Simulation summary

crystal  symmetry  functional  RI at 589 nm (vibration direction 54° from a)  refractive index at 589 nm for light polarized along b  principal refractive index at 589 nm (axis inclined 19° to c)
Ca$_{2}$MgTeO$_{6}$  C2/m, monoclinic  r2SCAN shifted to the HSE06 gap  1.84  1.84  1.86